DFT results

a-InGaZnO$_4$ with OH coverage of 6.9 nm⁻², surface Ga atom (bonded to 5 O; 4.4 Å below the adsorbate-free surface's top heavy atom) beside intact adsorbed TiCl4, adsorbed at an areal density of 0.86/nm²
functional: r²SCAN+rVV10
remark: one small patch, and a learned potential made the glass; the surface is metastable, as it has a lower form; a bond of the surface opens
minimum Ga–O bond length: 1.85 Å
length of the longest gallium–oxygen bond: 2.06 Å